First-principles data

## AgInSe2 in Pna21, (010) surface, 17.1 Å film
PBEsol+D3 results
ionization energy: 5.47 eV